Calculated properties

Crystal	Symmetry	Case	Theory	Remark	Result
monoclinic TlTe (thallium telluride)	C2/c	point defect In_Tl, 1 of 16 replaced	HSE06	doubtful	density of states within about 0.4 eV of the Fermi energy 0.196 states/eV per atom
orthorhombic Os₃O₆Br₅Cl	Fmm2	-	r²SCAN+D3(BJ)	-	volume 20 Å³ per atom
orthorhombic Ca-Ni-Ga compound CaNiGa₂	Cmcm	(001) surface plane, 17.2 Å thick	r2SCAN	-	vacuum work function 4.2 eV
TiPt2Se3Te3	P3m1	Sb substituting for Te (site 1 of 3), 1 in 12	r²SCAN+D3(BJ)	doubtful	density of states within about 0.4 eV of the Fermi energy 0.359 states/eV per atom